Calculated properties

Q: What does r2SCAN on r2SCAN+rVV10 geometries give for a P atom (in PH2; bonded to 2 H, and to Si and Ti of the surface) of reacted PH3 (split into PH2 (on Si and Ti) and H (on Si and Ti)) on bare C54-TiSi2(001) (coverage 0.64 per nm²) (remark: the thin slab distorts; the surface is metastable, as it has a lower form; other products may be lower)?
A: The atoms-in-molecules (AIM) charge on P in the ground state is 0.30 e, the final-state Bader charge of P, including the core-hole charge is -0.37 e and the screening electrons gained by the adsorbate with the core hole (Bader count, which overstates charge transfer) is 0.71.

Q: What does r2SCAN meta-GGA give for an O atom (bonded to 2 Ga and 2 Zn; 2.96 Å from the defect) at an O vacancy holding one H (charge +1; as H on metal; the missing O was bonded to 2 Ga and 2 Zn; nearest metals Ga at 1.7 Å, Zn at 2.5 Å, Zn at 2.7 Å, Zn at 3.4 Å and Ga at 3.6 Å) in amorphous gallium-zinc oxide (1:2 Ga:Zn) (remark: not checked against measurements; a learned potential made the glass; includes a lasting rearrangement of the glass; without the cell's charged background, about 0.2 eV higher per unit of positive charge; with the core hole its sign may differ)?
A: The ΔEB(O 1s, initial state) with respect to the pristine-film O average is 0.75 eV and the O 1s binding energy shift without final-state effects, relative to the same atom in the absence of the defect is -0.12 eV.

Q: What does BEEF-vdW on rescaled rev-vdW-DF2 geometries give for Mg_W in WSi2(112) (tetragonal, Si-terminated, site depth 3.1 Å) (remark: the same calculation in rev-vdW-DF2 missed its lab check on pure metals)?
A: The substitution energy of Mg for W relative to bulk Mg and bulk W is 2.12 eV and the E_seg (vs. equivalent site 5.1 Å deep, negative when this site is preferred) is -0.22 eV.

Q: What does scalar-relativistic CCSD(T) give for an isolated pair of neutral Si and Cr atoms (lowest electronic state found, relative to the separate atoms) (remark: not checked against measurements)?
A: The energy relative to the separated atoms at R = 0.15 Å is 11460.0 eV, the energy relative to the separated atoms at R = 0.2 Å is 6552.8 eV, the energy relative to the separated atoms at R = 0.25 Å is 4172.1 eV, the energy relative to the separated atoms at R = 0.3 Å is 2807.0 eV, the energy relative to the separated atoms at R = 0.35 Å is 1900.6 eV and the energy relative to the separated atoms at R = 0.4 Å is 1326.6 eV.

Task: estimate the r2SCAN meta-GGA result for the (-101) twin grain boundary in monoclinic HfO2 (remark: not checked against measurements).
Answer: grain boundary energy per unit area 0.742 J/m2 and excess volume per unit area 0.06 Å

Q: What does B3LYP-D4/C-PCM give for the aqueous cleavage of the Si-O bond of Si(CH3)3-OSi(OH)3 (a cluster model of a silylated oxide or low-k film) by F⁻ (3 further explicit waters, etchant at 1 mol/L, associative path) (remark: this method missed its lab check)?
A: The free energy difference at 25 °C between the two points that fix the ωB97M-V barrier (upper minus lower) is 103.0 kJ/mol.

Q: What does RPBE give for a dangling bond of Si3≡Si• type near the Si(001)/HfSiO4 interface (0.5 Å into the Si from interface 2, the lower (001) face of Si against HfSiO4, total charge 0, reaction: Si• + H2 → Si-H + H) (remark: one path at one site in one model; the released atom ends up bonded, not free; an end point may not be fully relaxed; more than one step, with one saddle converged; the same calculation in HSE06 missed its lab check)?
A: The apparent activation energy relative to the separated neutral dangling bond and gas-phase H2 is 1.42 eV.

Task: estimate the RPBE ΔSCF on r2SCAN+rVV10 geometries result for a C atom (in C2H6N; bonded to 3 H and N; one of 2 alike) of the adsorbed product of the step Ti(NMe2)4 → Ti(NMe2)3* + NMe2* on clean Mo(110) surface (coverage 0.89 per nm²) (remark: not checked against measurements; the product may have lower forms).
Answer: Fermi-referenced C 1s BE plus the adsorbate-free surface's work function, minus the 1s BE of carbon bonded to 3 H and N in gas-phase TDMAT -0.92 eV

Task: estimate the harmonic transition-state theory on r2SCAN+rVV10//rev-vdW-DF2 result for TiHF3(a) + H(a) → TiF3(a) + H2(a) on Al3Ti(110) (Al-terminated) (remark: the same calculation in rev-vdW-DF2 missed its lab check on barriers; the saddle is only one stage's, and another may be higher; DFT didn't follow the whole path).
Answer: log10 of the forward reaction rate per site in s⁻¹ at unit coverages and 200 °C 4.5, log10 of the forward reaction rate per site in s⁻¹ at unit coverages and 300 °C 6.1 and log10 of the forward reaction rate per site in s⁻¹ at unit coverages and 400 °C 7.2

Q: What does HSE06 hybrid DFT give for near-interface regular Zr–O bond, a-ZrO2 on a-SiO2 (2.1 Å into the amorphous ZrO2 from interface 1, total charge 0, reaction: Zr-O + H2O → Zr-OH + H-O) (remark: one path at one site in one model; the bonds that change differ from those named; an end point may not be fully relaxed; may include a change elsewhere in the stack; more than one step, with one saddle converged; not checked against measurements)?
A: The Ea,fwd is 1.93 eV.

Task: estimate the DD-PBE0 on HSE06 geometries result for an Al–Al defect pair (Al_Si–Al_Si) in α-quartz silicon dioxide (P3_221, No. 154) (charge -1, spin 1/2, about C1 symmetry, nucleus: Si with 4 O at 1.58 to 1.63 Å, 3.59 Å from the atom with the most spin).
Answer: spin density integrated over the atom's Voronoi cell 0.000 electrons

Q: What does CCSD(T)//ωB97X-D3(BJ) give for the ionizing collision of an electron with a free SiF3Br molecule producing SiF2Br + F⁺ + 2e (remark: not checked against measurements)?
A: The thermochemical reaction threshold ΔE(0 K) is 24.22 eV.

Task: estimate the ωB97M-V//ωB97X-D3(BJ) result for the electron-induced cleavage of a free Si(SiH3)F3 molecule into neutral SiF3, the SiH3⁺ fragment ion and 2 outgoing electrons (remark: not checked against measurements).
Answer: thermochemical reaction threshold ΔE(0 K) 11.57 eV

Q: What does HSE06 on r2SCAN geometries give for an O atom (bonded to 2 In and 1 Ga at 1.85 to 2.14 Å) (the lower in coupling of 2 such) in amorphous InGaZnO4 (defect-free, quenched sample 4) (remark: such values missed their lab check; a learned potential made the glass)?
A: The nuclear quadrupole coupling constant C_Q of ¹⁷O is -3.86 MHz.

Task: estimate the DFT (PBEsol) result for a 6-atom molybdenum nucleus on the clean TiC(100) surface (lowest form found, unreacted with the surface) (remark: the same calculation in r2SCAN+rVV10 missed its lab check).
Answer: island binding energy per atom with respect to well-separated adatoms (> 0 if bound) 1.27 eV, ΔE for detaching one adatom to infinite separation on the surface 1.97 eV, energy per metal atom referenced to the bulk phase of the metal 1.41 eV, E_bind per atom, free-atom reference (positive = stable) 5.71 eV and energy required to break up into separate 4- and 2-atom clusters on the surface 1.75 eV

Task: estimate the PBEsol on r2SCAN+rVV10 geometries result for a free-standing slab model of the anatase (I41/amd) TiO2 (101) surface containing 4 cation layers (2×1 cell, with 4 HF taken up on each face per 39 Å² cell) (remark: not checked against measurements; some molecules are loosely bound and turn easily; sensitive to the arrangement of H).
Answer: magnitude of the vacuum-level step across the film 0.41 eV